Simulation summary

When BaMnS₂ in No. 63 is calculated with r2SCAN+rVV10, the max. atomic moment is 3.98 Bohr magnetons, the magnetization is 0.00 T and the ferromagnetic stabilization energy relative to the lowest competing magnetic order is -166 meV per magnetic atom. When KNd₂NiO₅ in No. 14 is calculated with r2SCAN+U (remark: 4f moments left out; the magnetic order is undecided), the max. atomic moment is 0.85 Bohr magnetons, the magnetization is 0.09 T and the ferromagnetic stabilization energy relative to the lowest competing magnetic order is -0.1 meV per magnetic atom. We ran DFT-PBE on IrSiSb in No. 198 and found that its crystal density is 9.38 g/cc, its decomposition energy (negative if stable) is 195 meV/atom, its energy of cohesion is 5.17 eV/atom and its density of states at the Fermi level is 0.13 per eV per atom. We ran r2SCAN+U on U₃WO₉(OH)₃ in No. 146 and found that its rigidity modulus is 39.9 GPa and its E-modulus is 99.4 GPa.